RPBE ΔSCF on r²SCAN+rVV10 geometries predicts that a surface Ir atom (bonded to H and 9 Ir; 1.2 Å below the adsorbate-free surface's top heavy atom) beside intact adsorbed SiMe4 on Ir(111), with a quarter layer of O in fcc hollows (2×2) (coverage 0.98 per nm²) (remark: its lab check passed, but had no case like this) has an Ir 4f7/2 binding energy (referenced to the Fermi level, calibrated to one measured line) of 60.32 eV and an Ir 4f7/2 core-level shift with respect to the substrate line of -0.49 eV.